Computed values

Crystal & System & Theory & Remark & E_v of the slab's upper half relative to E_vac [eV] & Lowest unoccupied state in the upper half of the slab, referenced to the vacuum level [eV] \\
\hline
Ge(111), with one H on each top Ge atom, after replacing 7.2 H per nm² by F & 1.25 nm² cell & r²SCAN+rVV10 & this method missed its lab check on level shifts & -7.24 & -6.56 \\
(111)-oriented bixbyite Y2O3 with 0.5 oxygen atoms per nm² of its clean surface exchanged for bromine at 2 Br per O & 1.94 nm² cell & HSE06//r²SCAN+rVV10 & - & -6.87 & -2.08 \\
α-quartz SiO2(10-10) with 7.6 vicinal silanols per nm² & 1.31 nm² cell & HSE06//r²SCAN+rVV10 & - & -9.40 & -1.43 \\
initially bare α-Al2O3(1-102), after replacing 6.6 O per nm² by 2 F each & 1.22 nm² cell & HSE06//r²SCAN+rVV10 & a rebuilt layer, which a real surface needn't reach & -10.21 & -2.90 \\
bare TiO2-terminated tetragonal SrTiO3(001) after adsorption of 14.9 HF per nm² & 1.21 nm² cell & r²SCAN+rVV10 & a rebuilt layer, which a real surface needn't reach & -6.55 & -4.49 \\
diamond(100)-(2×1), with one H on each dimer atom, after replacing 11.9 H per nm² by Br & 1.01 nm² cell & HSE06//r²SCAN+rVV10 & a rebuilt layer, which a real surface needn't reach; r2SCAN+rVV10 missed its lab check on level shifts & -5.08 & -4.28 \\
initially bare 4H-SiC(11-20) after adsorption of 18.6 Cl per nm² & 1.07 nm² cell & HSE06//r²SCAN+rVV10 & a rebuilt layer, which a real surface needn't reach; r2SCAN+rVV10 missed its lab check on level shifts & -5.50 & -3.90 \\
initially clean β-Si3N4(10-10) surface after adsorption of 6.8 HBr molecules per nm² & 1.32 nm² cell & r²SCAN+rVV10 & a rebuilt layer, which a real surface needn't reach & -6.31 & -2.27 \\